Calculated properties

gas-phase abstraction Ti(CH3)2Cp2 + NH2 → Ti(CH2)(CH3)Cp2 + NH3 by ωB97X-D3(BJ) -> Ti Hirshfeld charge (first product) 0.31 e, N–H internuclear separation for the new bond in the second-listed product 1.01 Å, Mayer bond order between the newly bonded N and H atoms in the second product 1.00, N Hirshfeld charge (product 2) -0.33 e